BiCuP2S6 (P-1) was studied in r2SCAN+rVV10, where its mass density equals 4.04 g cm⁻³, its signed distance to the hull of all other phases (positive above) equals 14 meV/atom and its cohesive energy of the solid equals 3.57 eV per atom.